Computed values

| compound | case | method | remark | result |
|---|---|---|---|---|
| a free-standing (010) film of 6 cation layers cut from antipolar orthorhombic (Pbca) Hf0.5Zr0.5O2 | indexed on a 10.0 × 5.2 × 5.1 Å cell, Hf and Zr in alternate planes, with 5 H2O taken up on each face per 51 Å² cell | one-shot HSE06 on r2SCAN+rVV10 orbitals and geometries | the same calculation in r2SCAN+rVV10 missed its lab check | surface energy σ (mean of both faces, relative to the crystal and free H2O at 0 K) -0.13 J/m2; reaction energy per H2O taken up by the bare film (negative if exothermic) -1.132 eV |
| substrate-free ZrO2 film with a thickness of 5 cation layers, cut parallel to the (110) plane of the polar Pca21 crystal | polar axis c, bare | HSE06 on r2SCAN+rVV10 geometries | not checked against measurements | surface energy σ (mean of both faces) 1.63 J/m2; total energy relative to the bulk m-phase (P21/c) 818.1 meV per cation; energy of the parent bulk crystal relative to the bulk monoclinic (P21/c) phase 62.7 meV per cation; absolute value of the vacuum-level discontinuity across the film 0.13 eV |
| m-HfO2 (111) slab in vacuum (P21/c, 6 cation layers) | bare | LDA on r2SCAN+rVV10 geometries | not checked against measurements | surface energy σ (mean of both faces) 1.65 J/m2; total energy relative to the bulk m-phase (P21/c) 415.9 meV per cation; absolute value of the vacuum-level discontinuity across the film 0.00 eV |